When ScPtGe (Pnma) is calculated with r2SCAN, the magnitude of e²qQ/h at the Ge site is 33.3 MHz and the highest zero-field quadrupole resonance frequency of the Ge nuclei is 5.52 MHz.
When Y4Ga2Sn5 intermetallic (P2/m, No. 10) is calculated with r2SCAN, the electronic density of states at the Fermi level N(EF) is 0.25 per eV per atom.
We ran r2SCAN+U+rVV10 shifted to the HSE06 gap on CH10Cl3MnNO2 (P2_1/c, No. 14) and found that its direct absorption onset at α = 1 μm⁻¹ is 5.95 eV, its computed offset of the absorption onset above the band gap is 0.31 eV, its direct absorption onset at α = 10 μm⁻¹ is 6.03 eV, its direct absorption coefficient at 589 nm is 0.00 per μm and its maximum theoretical PV efficiency for a 0.5-micrometer-thick absorber (direct absorption only) is 0.0 %.
When MgZr2Se4 (magnesium zirconium selenide) (P2/m, No. 10) is calculated with r2SCAN, the formation energy from the elements is -1.5 eV/atom.
When NiTc2O8 (C2/m) is calculated with r2SCAN+U+rVV10, the electron DOS mass mde is 9.7 m0, the conduction-band effective DOS at 300 K is 7.6e+20 per cm³, the ΔE to next CB (same spin) is 0.01 eV, the mh* is 4.3 m0, the density of states effective mass of holes is 6.6 m0 and the 300 K effective density of valence-band states NV is 4.2e+20 per cm³.
We ran r2SCAN on 119Sn Mössbauer spectroscopy of Nb5AlSn2 intermetallic (I4/mcm, No. 140) and found that its isomer shift at Sn nuclei (CaSnO3 or SnO2 standard) is 1.56 mm/s, its electric quadrupole splitting at the tin nucleus is -0.89 mm/s, its electric field gradient Vzz at Sn is 10.7 ×10²¹ V/m² and its asymmetry parameter of the electric field gradient at Sn is 0.01.
When Rb2InBiH (rubidium indium bismuth hydride) (P2_1/m, No. 11) is calculated with HSE06, the computed band gap in the presence of spin-orbit coupling is 0.00 eV.
We ran r2SCAN on Y2Zn2In intermetallic (Cmmm, No. 65) and found that its plasma energy is 4.24 eV, its RMS Fermi velocity is 4.65 ×10⁵ m/s, its bulk resistivity × electron mean free path is 13.4 ×10⁻¹⁶ Ω m², its lowest Drude plasma frequency is 3.60 eV, its highest plasma frequency ωp in any direction is 4.86 eV and its ρ × λ (best axis) is 10.0 ×10⁻¹⁶ Ω m².
When HoTmAg2Te4 (holmium thulium silver telluride) (Cmm2, No. 35) is calculated with r2SCAN+rVV10, the volume per atom is 29 Å^3/atom.
When Zr8Pd3Zn intermetallic (P4/mmm, No. 123) is calculated with r2SCAN, the Re(ε) at 633 nm is -4.2 and the optical dielectric constant (imaginary part, 633 nm) is 28.
When Y2CuSb4 (yttrium copper antimonide) (P-4m2, No. 115) is calculated with r2SCAN+rVV10, the volume per atom is 25 Å^3/atom.
When V4CrFe (C2/m) is calculated with r2SCAN, the volume per atom is 12 Å^3/atom.
We ran r2SCAN on CsAgP2O6 (P2_1/c, No. 14) and found that its average net Bader charge per Cs atom is 0.91 e, its average net Bader charge per Ag atom is 0.74 e, its average net Bader charge per P atom is 3.85 e and its average net Bader charge per O atom is -1.56 e.
When ScZn4Ga (P6/mmm) is calculated with r2SCAN, the average net Bader charge per Sc atom is 1.46 e, the average net Bader charge per Zn atom is -0.31 e and the average net Bader charge per Ga atom is -0.21 e.
We ran r2SCAN on Cu3AuGe (copper gold germanide) (Cmcm, No. 63) and found that its interband imaginary permittivity ε″ at 3 eV is 12 and its interband imaginary permittivity ε″ at 5 eV is 6.6.
We ran r2SCAN+rVV10 on Rb3Np3SnSe8 (rubidium neptunium tin selenide) (P2/m, No. 10) and found that its total magnetic moment per atom is 0.7 μB/atom.
When K2RaSnPo4 (I-42m, No. 121) is calculated with HSE06, the computed band-gap energy is 1.1 eV.
We ran r2SCAN on HoN (Fm-3m) and found that its rigidity modulus is 139 GPa, its Young's modulus E is 332 GPa, its Poisson's ratio is 0.19, its mass per unit volume is 10.4 g cm⁻³, its bulk modulus under hydrostatic loading is 179 GPa and its universal elastic anisotropy index is 0.00. Experiment gives HoN (Fm-3m) a density of 10.26 g/cm³ (cubic, theoretical density).
When Zr3Fe2Co intermetallic (Cmmm, No. 65) is calculated with r2SCAN, the saturation magnetisation μ_0M_s is 0.22 T and the spin polarization P at the Fermi energy is -3 %.
We ran r2SCAN on MoFeAs (Pnma) and found that its incompressibility is 176 GPa.
When KBiMgF6 (P-31c) is calculated with r2SCAN, the electric field gradient Vzz at F is 4.37 ×10²¹ V/m² and the asymmetry parameter of the electric field gradient at F is 0.63.
When La2Ir9B6 (lanthanum iridium boride) (P6/mmm, No. 191) is calculated with r2SCAN, the avg. Bader vol. (La) is 19.4 Å³, the avg. Bader vol. (Ir) is 18.0 Å³ and the avg. Bader vol. (B) is 6.7 Å³.
We ran r2SCAN+rVV10 shifted to the HSE06 gap on PbBAsS4 (P2_1, No. 4) and found that its index of refraction at 589 nm for light polarized perpendicular to the ab-plane is 2.67, its refractive index for 589 nm light polarised parallel to the a-axis is 2.90 and its refractive index at 589 nm for light polarized along b is 3.25.
When MoCrP (molybdenum chromium phosphide) (P-62m, No. 189) is calculated with r2SCAN, the total magnetic moment per atom is 0.0 μB/atom.